Calculated properties

We ran HSE06 hybrid DFT on a sheet of MnBi2S4 and found that its computed E_gap is 1.86 eV.
We ran PBE+U on orthorhombic Eu₂IrPd₃Si₄ (C222) and found that its volume per atom is 18.2 Å³ per atom.